First-principles data

| Crystal | System | Method | Remark | Local spin population from Voronoi analysis [electrons] |
|---|---|---|---|---|
| m-hafnium oxide | complex of a lutetium dopant on a hafnium site and an yttrium dopant on a hafnium site (Lu_Hf–Y_Hf), charge -1, spin 1/2, about C1 symmetry, nucleus: Hf with 7 O at 2.05 to 2.21 Å, 2.1 Å from the atom with the most spin | DD-PBE0 on HSE06 geometries | this charge is never the stable one | -0.016 |